β-ZrF4(100) with one extra ZrF4 unit, reaction ZrI3* + F* → ZrFI3(g) at the added Zr atom (originally bonded to 6 F), 1.54 nm² cell
functional: ωB97M-V//r2SCAN+rVV10
remark: not checked against measurements
desorption energy (E_des) of the etch product: 1.83 eV

fivefold site of ScF3(100), reaction Sc(OH)3* → Sc vacancy + Sc(OH)3(g) at a top Sc atom (originally bonded to 5 F), 1.62 nm² cell
functional: r2SCAN+rVV10
remark: not checked against measurements; includes a rearrangement of the surface; the vacancy's form may be peculiar to r2SCAN+rVV10
desorption energy (E_des) of the etch product: 5.76 eV